DFT (r2SCAN) gives Ti2TaNbRu4 [R-3m] a density of states within about 0.4 eV of the Fermi energy of 1.022 states/eV per atom.
DFT (LDA) gives Ti2ZrNbO8 [No. 21] a density of states within about 0.4 eV of the Fermi energy of 0.334 states/eV per atom and a highest spin magnetic moment among all atomic sites of 0.000 μ_B.